r²SCAN run on BaRu2B2 [I4/mmm], (001) surface finished: electron work function = 1.56 eV
r²SCAN run on Th2N2SeBr [Cmce] finished: calculated bandgap energy = 0.79 eV